Calculated properties

When CuGaS2 (chalcopyrite, I-42d) is measured, the band gap is 2.5 eV.
Task: estimate the mBEEF result for CuAu-ordered CuGaS2 in P-4m2.
Answer: theoretical minimum direct band gap 0.983 eV

Task: estimate the CAM-B3LYP result for MgCaSrS₃ in #15 (lattice parameters set to SrCaMgSe₃ values) (remark: without LO-TO splitting).
Answer: highest Γ-point phonon frequency 268 cm^-1